First-principles data

Q: What does r2SCAN give for AuNa6F12 in P-1, no. 2?
A: The magnetic moment per atom is 0.05 μB per atom.

Q: What does HSE06 give for K2MnBr5 in I4mm?
A: The maximum magnitude of the atomic-sphere moment μ(Mn) is 3.96 μB.

Q: What does r2SCAN give for GaNiSm in Pnma, no. 62?
A: The Sm-5d N(E_F) per eV per Sm atom is 0.63, the Ni-3d N(E_F) per eV per Ni atom is 0.40, the Ga-4s N(E_F) per eV per Ga atom is 0.031 and the Ga-4p N(E_F) per eV per Ga atom is 0.55.

Q: What does r2SCAN give for Al2ZnSr2 in Immm, no. 71?
A: The n(Zn 3d) per atom summed over filled states is 10, the normalized first moment of the occupied Zn 3d projected density of states about E_F is -7.37 eV, the n(Al 3p) per atom summed over filled states is 3.0 and the normalized first moment of the occupied Al 3p projected density of states about E_F is -2.11 eV.

Q: What does r2SCAN+rVV10 give for GaAl3Sb4 in P-43m?
A: The E_form is -0.23 eV atom⁻¹.

Task: estimate the r2SCAN result for InHf2ScC in P4/mmm, no. 123.
Answer: cell volume per atom 18.3 Å^3/atom

Q: What does r2SCAN give for Ga3Ir4TiLa2 in P-4m2, no. 115?
A: The total DOS at the Fermi energy calculated with SOC is 0.53 per eV per atom.

Task: estimate the r2SCAN result for EuZnAsF in P4/nmm.
Answer: principal EFG component V_zz at the F site 0.60 ×10²¹ V/m² and EFG asymmetry parameter η at the F site 0.03

Q: What does r2SCAN+U give for MnVO4·H2O in C2/c?
A: The electron effective mass m* is 1.50 m_e.

Q: What does r2SCAN give for ZrHf2Sc4 in Immm, no. 71?
A: The n(Sc 3d) per atom summed over filled states is 1.8, the normalized first moment of the occupied Sc 3d projected density of states about E_F is -0.93 eV, the n(Hf 5d) per atom summed over filled states is 3.2, the normalized first moment of the occupied Hf 5d projected density of states about E_F is -1.27 eV, the n(Zr 4d) per atom summed over filled states is 3.0 and the normalized first moment of the occupied Zr 4d projected density of states about E_F is -1.44 eV.

Q: What does HSE06 give for SrPdV2O8 in P-3m1?
A: The theoretical smallest valence-to-conduction band separation at the same k-point is 3.26 eV and the theoretical electronic band gap E_g with SOC included is 3.22 eV.

Task: estimate the r2SCAN+U result for tetragonal La2CoO4 in I4/mmm.
Answer: G-modulus 71.7 GPa, Young's modulus (Y) 186 GPa, Poisson's ratio σ 0.30, density ρ 6.94 g/cm3, inverse volume compressibility 153 GPa and universal elastic anisotropy index 0.24

Q: What does r2SCAN give for Ho2SiO5 in P2_1/c, no. 14 (remark: 4f levels left out)?
A: The dE_g/dP is 23.2 meV/GPa, the theoretical bandgap volume deformation potential α_V is -3.52 eV, the theoretical change in the smallest direct energy gap per unit volumetric strain is -3.60 eV and the inverse volume compressibility is 152 GPa.

Q: What does r2SCAN+rVV10 give for BaCdCl4 in P4/nbm?
A: The n(Ba 5p) per atom summed over filled states is 6.0, the band center ε_5p − E_VBM of occupied Ba states is -10.24 eV, the n(Cd 4d) per atom summed over filled states is 10, the band center ε_4d − E_VBM of occupied Cd states is -6.30 eV, the n(Cl 3p) per atom summed over filled states is 5.7 and the band center ε_3p − E_VBM of occupied Cl states is -1.02 eV.

Q: What does r2SCAN give for In3Pd12Ta in P4/mmm, no. 123?
A: The Pd–Pd nearest-neighbor distance is 2.74 angstrom, the NN Ta–Pd separation is 2.74 angstrom and the NN Pd–In separation is 2.80 angstrom.

Q: What does r2SCAN+rVV10 shifted to the HSE06 gap give for AcTeF in P-6m2, no. 187?
A: The static refractive index n(0) is 2.45, the optical permittivity ε_opt is 6.01, the n at 589 nm is 2.65, the birefringence Δn at long wavelengths is 0.157, the refractive-index anisotropy at 589 nm is 0.196 and the direct absorption edge (α = 1 μm⁻¹) is 1.86 eV.